{"compound": "H/Al(100) with 3.1 H atoms nm⁻² adsorbed on the originally clean surface", "system": "1.27 nm² surface cell", "method": "r²SCAN+rVV10", "remark": "from a provisional projection", "mean ICOHP of the intact Al–Al back bonds before modification, for surface Al bonded to 1 H of the added atoms [eV]": -2.06, "mean ICOHP per intact Al–Al back bond in the modified surface, surface Al carrying 1 added H [eV]": -1.91}
{"compound": "(0001)-oriented α-Al2O3 with 5.1 HF/nm² adsorbed on a previously adsorbate-free surface", "system": "1.37 nm² surface cell", "method": "r²SCAN+rVV10", "remark": "a rebuilt layer, which a real surface needn't reach; from a provisional projection", "average ICOHP of the intact O–Al back bonds before surface modification (lifted surface O bonded to 1 added H) [eV]": -6.94, "ICOHP_avg of retained O–Al back bonds following the modification step (lifted surface O coordinated by 1 introduced H) [eV]": -6.18}
{"compound": "initially bare RuAl(110), after adsorbing 8.0 H per nm²", "system": "1.00 nm² cell", "method": "r²SCAN+rVV10", "remark": "from a provisional projection; r2SCAN+rVV10's magnetism here may be an artefact", "ICOHP_avg,before of retained Ru–Al back bonds for surface Ru that ends up bonded to 2 added H [eV]": -1.94, "⟨ICOHP⟩ of intact Ru–Al backbonds, after modification, surface Ru with 2 added H [eV]": -1.77}